First-principles data

r²SCAN+rVV10 predicts that C10H11N3OS (space group P-1) has an electrons per atom (filled shells, N 2p) of 3.2, a band centre from the valence band top (filled shells, N 2p) of -4.33 eV, an electrons per atom (filled shells, S 3p) of 4.3 and a band centre from the valence band top (filled shells, S 3p) of -1.14 eV.
r2SCAN meta-GGA gives Ti5CoZn4 (space group P4/mmm, No. 123) an electrons per atom (filled shells, Ti 3d) of 3.1, a band centre from the Fermi level (filled shells, Ti 3d) of -1.58 eV, an electrons per atom (filled shells, Co 3d) of 7.8, a band centre from the Fermi level (filled shells, Co 3d) of -2.48 eV, an electrons per atom (filled shells, Zn 3d) of 9.9 and a band centre from the Fermi level (filled shells, Zn 3d) of -7.29 eV.
r²SCAN+rVV10 predicts that CrMo2Te6 (space group C2/m, No. 12) has an electrons per atom (filled shells, Cr 3d) of 4.9, a band centre from the Fermi level (filled shells, Cr 3d) of -1.97 eV, an electrons per atom (filled shells, Mo 4d) of 5.4, a band centre from the Fermi level (filled shells, Mo 4d) of -2.55 eV, an electrons per atom (filled shells, Te 5s) of 1.8 and a band centre from the Fermi level (filled shells, Te 5s) of -11.35 eV.
r2SCAN meta-GGA predicts that Ac3Ga5SiO14 (space group P3) has an electrons per atom (filled shells, Ac 5f) of 0.4, a band centre from the valence band top (filled shells, Ac 5f) of -2.15 eV, an electrons per atom (filled shells, Si 3p) of 0.9, a band centre from the valence band top (filled shells, Si 3p) of -4.22 eV, an electrons per atom (filled shells, O 2p) of 4.9 and a band centre from the valence band top (filled shells, O 2p) of -2.01 eV.